formula & symmetry & case & functional & remark & result \\
\hline
TiSi2 & Fddd & interstitial Mg & r2SCAN meta-GGA & not checked against measurements; a lower, disordered structure isn't counted; it pushes an atom of Si off its site & solution energy of Mg relative to bulk Mg 3.75 eV \\
interstitial Al in a-SiCN:H with 21 at.% H & - & charge q = +1, E$_{F}$ − E$_{VBM}$ = E$_{g}$/2, mean of the per-cell minimum-energy sites & PBEsol on r2SCAN geometries & not checked against measurements; the glass is a bond-switching model; the guest binds to a flaw of the glass in some cells; the glass settled further in some cells & solution energy referenced to bulk Al -1.50 eV; dissolution energy with respect to a free Al atom -5.31 eV \\
TaSi2 & P6222 & Ru on Si's site, rich limits set by the pure elements or spontaneous vacancies, ignoring other compounds & r2SCAN meta-GGA & not checked against measurements & solution energy of Ru under Ta-rich conditions, relative to bulk Ru 0.81 eV; solution energy of Ru under Si-rich conditions, relative to bulk Ru 1.50 eV \\
H-containing amorphous SiBCN (8 at.% H, simulated as Si$_{28}$B$_{24}$N$_{54}$C$_{8}$H$_{10}$) & - & one NH3 molecule, at the minimum-energy site of one simulation cell, centre 2.24 Å from the closest atom of the guest-free glass, closest contact N···Si = 2.05 Å & PBE0-D3(BJ) on r2SCAN+rVV10 geometries & not checked against measurements; the glass is a bond-switching model; for the intact gas, which may also react with the glass & insertion energy (from the gas phase, negative when bound) -1.38 eV \\
an extra Na atom in amorphous Ru37Ta37N26 & - & relaxed from the largest voids, mean over sites & PBEsol on r2SCAN geometries & not checked against measurements; a learned potential made the glass & solution energy referenced to bulk Na 1.44 eV \\
extra La atom in amorphous hydrogenated SiC (SiC:H) containing 42% H & - & charge q = +2, E$_{F}$ − E$_{VBM}$ = E$_{g}$/2, mean of the per-cell minimum-energy sites & r2SCAN meta-GGA & not checked against measurements; the glass is a bond-switching model; charge or spin leaves the guest in some cells & solution energy referenced to bulk La 1.85 eV; dissolution energy with respect to a free La atom -2.08 eV \\
TaN & P-62m & one Cl atom captured by the N monovacancy, Cl coordinated by 5 Ta and 4 N, vacancy formation energy included, Cl referenced to Cl$_{2}$ gas and removed N to elemental N & PBEsol on rescaled r2SCAN geometries & not checked against measurements & solution energy E$_{sol}$ excluding zero-point energy 6.51 eV; zero-point-corrected dissolution energy (zero-point term from r²SCAN) 6.57 eV \\
low-density amorphous form of SiO$_{2}$ & - & one He atom, at the minimum-energy site of one simulation cell, centre 3.08 Å from the closest atom of the guest-free glass, closest contact He···O = 3.09 Å & r2SCAN on r2SCAN+rVV10 geometries & not checked against measurements; the glass is a bond-switching model & insertion energy (from the gas phase, negative when bound) 0.00 eV \\
an extra Cu atom in amorphous GeSe2 & - & charge +1, Fermi level at mid-gap, mean over cells' lowest sites & DD-PBE0 on r2SCAN geometries & not checked against measurements; a learned potential made the glass; the guest binds to a flaw of the glass in some cells; the glass settled further in some cells & dissolution energy with respect to a free Cu atom -3.24 eV \\
single interstitial Co atom in a-GeSe$_{2}$ & - & q = 0, average of the lowest-energy sites of the cells & r2SCAN+rVV10 on r2SCAN geometries & not checked against measurements; a learned potential made the glass; the guest binds to a flaw of the glass in some cells & solution energy referenced to bulk Co -0.37 eV; dissolution energy with respect to a free Co atom -5.27 eV \\
hydrogenated a-SiC containing 42 atom % H (Si$_{40}$C$_{44}$H$_{60}$ supercell) & - & one N2 molecule, at the minimum-energy site of one simulation cell, centre 2.27 Å from the closest atom of the guest-free glass, closest contact N···H = 2.29 Å & rev-vdW-DF2 on r2SCAN+rVV10 geometries & not checked against measurements; the glass is a bond-switching model & insertion energy (from the gas phase, negative when bound) 0.09 eV \\
Mo2C & Pbcn & Ni on C's site & optB86b-vdW on r2SCAN geometries & not checked against measurements & Ni impurity formation energy, referenced to bulk Ni and diamond 3.79 eV \\
Re & P6$_{3}$/mmc & vacancy-trapped hydrogen, H adjacent to 3 Re, relative to the vacancy-free host and H$_{2}$ gas & r2SCAN meta-GGA & not checked against measurements & solution energy E$_{sol}$ excluding zero-point energy 2.91 eV; solution energy E$_{sol}$ including zero-point energy 2.97 eV \\
ScAl$_{3}$ & Pm-3m & interstitial nitrogen atom, energetically preferred site, N with 4 Al and 2 Sc neighbors, referenced to N$_{2}$ gas & PBEsol on rescaled r2SCAN geometries & not checked against measurements & solution energy E$_{sol}$ excluding zero-point energy -0.73 eV; zero-point-corrected dissolution energy (zero-point term from r²SCAN) -0.72 eV \\
amorphous silicon oxycarbide with 9% C and no H (modelled as Si42C10O64) & - & one CO2 molecule, at one cell's lowest site, centred 2.9 Å from the nearest atom of the undisturbed glass, closest contact C to O 2.88 Å & r2SCAN on r2SCAN+rVV10 geometries & not checked against measurements; the glass is a bond-switching model; for the intact gas, which may also react with the glass & insertion energy (from the gas phase, negative when bound) -0.23 eV \\
NbAl3 & I4/mmm & H trapped at a vacancy of Al, the lowest of the inequivalent Al sites, H next to 2 Nb and 2 Al, including the vacancy's formation, H taken from H2 gas, removed Al referred to the pure element & r2SCAN+rVV10 on rescaled r2SCAN geometries & not checked against measurements; it has a very soft mode at the vacancy, so its vibrations are rough & zero-point-corrected dissolution energy (zero-point term from r²SCAN) 2.08 eV \\